When the aqueous equilibrium [SiO(OH)3]⁻ + C6H8O7 ⇌ [Si(C6H6O7)(OH)3]⁻ + H2O (ligand, in any protonation state: citrate) is calculated with ωB97M-V/SMD//B3LYP-D4 with no outer waters (remark: not checked against measurements, and ωB97M-V/SMD's mean absolute error on binding constants is 8.1 log units), the log K_eq at 25 °C is 10.5 and the standard molar Gibbs energy of reaction at 25 °C is -60.1 kJ/mol.

When the reaction Pb* + 2 F* + Hacac(g) → Pb vacancy + PbF(acac)(g) + HF(g) at a top Pb atom (originally bonded to 7 F) on β-PbF2(111) (1.35 nm² cell) is calculated with RPBE//r2SCAN+rVV10 (remark: r2SCAN+rVV10 missed its lab check on which materials etch; the vacancy's form may be peculiar to r2SCAN+rVV10), the overall reaction energy, normalized per atom removed is 2.82 eV.

When the gas-phase reaction Si(CH3)3(N(CH3)2) + Si(NH2)(OSiH3)3 → Si(CH3)3(NHSi(OSiH3)3) + HN(CH3)2 (second reactant: a molecular model of an amino group on oxide; surface modeled: silicon oxynitride) is calculated with ωB97X-D3(BJ), the r_Si–N (new bond in product 1) is 1.75 Å, the Mayer bond order of the new Si-N bond in the first product is 1.01, the Hirshfeld charge q(Si) at the first product's reaction site is 0.43 e, the H-N bond length in the second product (bond formed by the reaction) is 1.01 Å and the Mayer bond order of the new H-N bond in the second product is 0.98.

We ran rev-vdW-DF2 on Ni/Si-terminated NiSi(111) with an adlayer of C atoms (1.16 nm² surface supercell) (remark: not checked against measurements; the surface itself rearranges; at best metastable in rev-vdW-DF2) and found that its adsorbate formation energy averaged over the layer, 13.0 nm⁻², with chemical potentials set by CH4(g) and H2(g) is 2.37 eV.

We ran r2SCAN on vacancy-assisted ruthenium migration in TiAlN2 [I41/amd] (ordered compound, not a random alloy, X_N–V_N pair (X = migrating atom)) (remark: this method missed its lab check; a lower path may be missing; diffusion in real samples may be far faster) and found that its equilibrium-vacancy diffusion activation energy with the chemical potential set by N2 is 6.66 eV.

When the etch step HCl(g) → Cl (on 2 Zr) + H (on 1 O) (HCl splitting its H-Cl bond, starting over Zr and O) on clean monoclinic ZrO2(001) surface (1.07 nm² supercell) is calculated with HSE06-D3(BJ)//r2SCAN+rVV10 (remark: the surface is metastable, as it has a lower form), the calculated thin-slab energy gap before the reaction step, taking surface states into account is 5.05 eV, the energy of the highest occupied state of the initial slab, referenced to vacuum is -8.05 eV, the lowest unoccupied orbital energy of the initial slab on the absolute vacuum scale is -3.00 eV and the calculated gap between the highest occupied and lowest unoccupied levels of the thin slab with adsorbed products, including surface states is 4.75 eV.

When H interstitial in amorphous In-Zn-O (In:Zn = 1:3) (153-atom supercell, sample 5) is calculated with HSE06 + transition-state theory with r2SCAN prefactors (remark: a learned potential made the glass; the activation energy is too high, to judge by measurements; the highest saddle's energy is only estimated), the log10 of the defect diffusion coefficient in cm²/s for charge state +1 at 100 °C is -19.6, the log10 of the defect diffusion coefficient in cm²/s for charge state +1 at 200 °C is -15.8, the log10 of the defect diffusion coefficient in cm²/s for charge state +1 at 300 °C is -13.4 and the log10 of the defect diffusion coefficient in cm²/s for charge state +1 at 400 °C is -11.6.

When interstitial O in a stack of amorphous Al2O3 between Mo(110) electrodes (3.3 Å inside the electrode from interface 1, 8.9×10¹³ per cm²) is calculated with HSE06 (remark: one site in one model), the Bader charge on O is -1.32 e.

We ran binary-encounter-Bethe (BEB) theory on Hartree-Fock orbitals with an ωB97M-V threshold on gaseous Ga(MeCp)Me2 (name: dimethyl(methylcyclopentadienyl)gallium) (remark: not checked against measurements) and found that its electron-impact TICS at 70 eV is 22.5 Å², its electron-impact TICS at 100 eV is 21.9 Å², its electron-impact TICS at 200 eV is 17.4 Å², its electron-impact TICS at 500 eV is 10.3 Å² and its electron-impact TICS at 1000 eV is 6.34 Å².

When the gas-phase dissociation HfMe(NMe2) → HfMe + NMe2 is calculated with PBE0-D3(BJ)//ωB97X-D3(BJ) (remark: not checked against measurements; the spin-orbit correction may lower a closed shell slightly too much), the BDE(0 K) is 3.89 eV.

When an O atom (bonded to 3 In and 1 Zn; 3.94 Å from the defect) at interstitial H (charge +1; as a hydroxyl; nearest metals Zn at 2.4 Å, Zn at 2.4 Å, Zn at 2.6 Å, Zn at 2.7 Å and Zn at 2.7 Å) in amorphous In-Zn oxide (In:Zn = 1:5) is calculated with LAK on r2SCAN geometries (remark: such values missed their lab check; a learned potential made the glass), the electric quadrupole coupling constant C_Q of the O-17 nucleus is 3.13 MHz.

We ran ωB97X-D3(BJ) on the gas-phase reaction MoOF4 + SiF(OH)(OSiH3)2 → Mo(OSiF(OSiH3)2)(OH)F4 (second reactant: a molecular model of a silanol beside a fluoride; surface modeled: silica) and found that its Hirshfeld charge q_Mo in reactant 1 is 1.13 e, its d(H–O) of the reacting bond in the second reactant is 0.96 Å and its Mayer's bond order for the reacting hydrogen-oxygen bond in the second-listed reactant is 0.93.

When L12 TiZn3 [Pm-3m] is calculated with RPBE//rev-vdW-DF2 (remark: not checked against measurements), the Gibbs free energy of formation at 200 °C (harmonic approximation) is -0.153 eV per atom, the Gibbs free energy of formation at 300 °C (harmonic approximation) is -0.147 eV per atom and the Gibbs free energy of formation at 400 °C (harmonic approximation) is -0.141 eV per atom.

We ran PBE0-D3(BJ)//ωB97X-D3(BJ) on the gas-phase ion-pair formation e⁻ + Zn(allyl)2 → Zn(allyl)⁺ + allyl⁻ + e⁻ (remark: not checked against measurements) and found that its thermodynamic threshold energy at 0 K is 8.74 eV.

We ran PBE0-D3(BJ)//ωB97X-D3(BJ) on the gas-phase dissociation TiCl3(OPh) → TiCl2(OPh) + Cl (remark: not checked against measurements) and found that its BDE(0 K) is 3.92 eV.

When the (032) twin boundary in C54 TiSi2 (a shortest, c longest) is calculated with PBEsol + Landauer transport (remark: the same calculation in r2SCAN missed its lab check on pure metals' clean boundaries; its magnetic state is unsure), the spin-up specific resistance is 3.55 fΩ m² and the spin-down RA product is 3.55 fΩ m².

We ran harmonic transition-state theory on RPBE//rev-vdW-DF2 on I atom transfer from adsorbed SiICH3 to the Si-terminated NbSi2(10-12) surface, leaving SiCH3* and found that its log10 of the forward rate constant in s⁻¹ at 200 °C is 12.6, its log10 of the forward rate constant in s⁻¹ at 300 °C is 12.6, its log10 of the forward rate constant in s⁻¹ at 400 °C is 12.6 and its log10 of the backward rate constant in site⁻¹ s⁻¹ at 300 °C and unit coverages is 4.2.

When an In atom (bonded to 6 O at 2.08 to 2.64 Å) in amorphous indium gallium zinc oxide with an atomic ratio of In:Ga:Zn = 2:1:1 (quenched structure 4, no defects) is calculated with r2SCAN (remark: such values missed their lab check, which had only other elements; a learned potential made the glass), the C_Q(¹¹⁵In) is -242 MHz and the EFG asymmetry parameter η is 0.23.

We ran r2SCAN on H interstitial in amorphous In-Zn-O (In:Zn = 1:2) (site average) (remark: a learned potential made the glass; not checked against measurements; leaves out levels buried in the valence band, so may be too shallow; some of its traps are shallow in r2SCAN, and may ionise in a larger cell) and found that its filled Kohn-Sham defect level relative to the conduction band minimum (charge -1, as a hydroxyl beside two trapped electrons) is -0.01 eV.

When a gain peak (mostly the Si-H stretch of SiH bonded to three Si) in the infrared difference spectrum (after less before, reacting groups only, field normal to the surface, 20 cm-1 line width) of the step GeH4(g) → GeH3* + H* (at two bonded surface atoms (bare Si and bare Si)) on otherwise H-covered Si(110) (1.3 nm² cell) is calculated with r2SCAN+rVV10 (remark: not checked against measurements; this method's intensities are noisy on Si and Ge, and weak ones by twofold or more; the product may have lower forms), the increase in infrared intensity per cell (equivalent single line of the same height) is 7.4 km/mol.

When S substituting for Ni at the coincidence interface of Si-terminated NiSi2(111) with Ti-terminated TiN(111) (1 solute per 0.88 nm², 7:12 surface unit cell match, twist angle 10.9°, TiN strain -2.8% and -2.8%) is calculated with PBEsol (remark: the same calculation in r2SCAN missed its lab check; an idealized interface, with no sites tried inside the TiN; the conductor would break within itself first), the Rice-Wang embrittlement energy per solute atom, signed negative for embrittlers and positive for cohesion enhancers, solute ending up on the NiSi2 fracture surface is -0.75 eV.

We ran ωB97X-D3(BJ) on the gas-phase oxidative addition of CH3CH2I to Rh(CH2CHCH2)(CO) to form Rh(CH2CHCH2)(C2H5)I(CO) and found that its Hirshfeld charge q_Rh in reactant 1 is 0.19 e, its d(C–I) of the reacting bond in the second reactant is 2.13 Å, its Mayer's bond order for the reacting carbon-iodine bond in the second-listed reactant is 1.03 and its Hirshfeld partial charge on C at the reaction site of the second reactant is -0.08 e.

When the reaction O-H* + MoO2Cl2 → O-MoO2Cl* + HCl at a full inhibitor layer of bis(dimethylamino)dimethylsilane (bound by SiMe2(NMe2)2 + H* → SiC4H12N* + C2H7N; 2.0 per nm²) on a-TiO2 with an OH site density of 4.1 sites/nm² (cell footprint 1.46 nm², gas pressure set to 10 Pa) is calculated with transition-state theory on optB88-vdW//r2SCAN+rVV10 (remark: not checked against measurements; one patch of a glass that a learned potential made; with estimated vibrations), the log10 of the net rate per site in s⁻¹ at 250 °C, ignoring competing reactions is -0.1, the log10 of the net rate per site in s⁻¹ at 400 °C, ignoring competing reactions is -0.1 and the log10 of the net rate per site in s⁻¹ at 550 °C, ignoring competing reactions is 0.0.

When the HBr/β-Si3N4(0001) adsorption system with site densities of 6.0 per nm² for OH and 6.0 per nm² for NH (not dissociated, surface concentration 0.67E14 cm-2) is calculated with r2SCAN+rVV10 (remark: the surface is metastable, as it has a lower form), the Br-H(ads)···O hydrogen bond length (shortest, H···O) is 1.67 Å and the largest Δd(Br-H) on adsorption is 0.052 Å.